DFT results

Task: estimate the r²SCAN+rVV10 result for a Cl atom (in ClF; bonded to F, and to O of the surface; accepting an H bond from O) of reacted ClF3 (split into ClF2O (with O from the slab, on In) and F (on In)) on amorphous InGaZnO4 bearing 6.9 OH groups per square nanometer (coverage 0.86 per nm²) (remark: one small patch, and a learned potential made the glass; the surface is metastable, as it has a lower form; other products may be lower).
Answer: bond length d(Cl-F) 1.79 Å, r(Cl_ads–O_surf) 1.52 Å, length of the hydrogen bond accepted from oxygen, measured between H and the acceptor 2.46 Å and height above the topmost non-hydrogen atom of the adsorbate-free surface 0.8 Å